## CsCa4As3 (space group P4/mmm)
PBE0 results
theoretical E_g: 1.81 eV

## Pt3Ag (space group P-6m2)
DFT (PBEsol) results
theoretical E_g: 0.00 eV

## tetragonal germanium(IV) sulfide (space group I-42d)
r2SCAN0 results
theoretical E_g: 4.45 eV
experiment: GeS2 (amorphous): optical gap 3.15 eV

## Sc3InN4 (space group Pm-3m)
optB86b-vdW results
theoretical E_g: 0.46 eV

## Cs2MgH4 (space group I4/mmm), +2.4% biaxial strain in the (100) plane, other dimensions held
mTASK results
theoretical E_g: 7.00 eV

## yttrium disilicide (space group P6/mmm), +2.4% shear, axes [0001] and [1-100]
DFT (PBEsol) results
theoretical E_g: 0.00 eV
experiment: unstrained YSi2 (phase not stated): band gap 0 eV (metallic, no gap)

## Cu3TaS2Te2 (space group Cmm2), ε_[010] = -3%, uniaxial
HISS+SOC results
theoretical E_g: 2.03 eV

## magnesium metasilicate (space group R3c)
rMS-RPBEl results
theoretical E_g: 5.66 eV
experiment: MgSiO3 (enstatite, Pbca): band gap 8.8 eV (300 K, normal-incidence specular reflectance)

## Ti3S2Te4 (space group P3m1), at 6 GPa
hybrid DFT (HSE06) results
theoretical E_g: 0.00 eV

## NaScPb2O6 (space group R3), (10-10) biaxial strain, ε = +1%
HSE12s results
theoretical E_g: 2.01 eV

## RbAlBrCl5 (space group P1)
DFT (PBEsol) results
theoretical E_g: 2.68 eV

## 211 MAX phase Ta2AlC, (10-10) biaxial strain, ε = +1.2%
r2SCAN+SOC results
theoretical E_g: 0.00 eV
experiment: unstrained Ta2AlC (211 MAX phase, P63/mmc): band gap 0 eV (a metal, no gap)

## MgCdGe2As4 (space group I-4)
DFT (r2SCAN) results
theoretical E_g: 0.72 eV

## In2S2Te (space group I41md)
PBE0 results
theoretical E_g: 3.13 eV

## CaAgCl3 (space group P-31m)
GW (G0W0@r2SCAN) results
theoretical E_g: 5.50 eV

## NaBrF2 (space group P63/mmc)
DFT (r2SCAN) results
theoretical E_g: 1.96 eV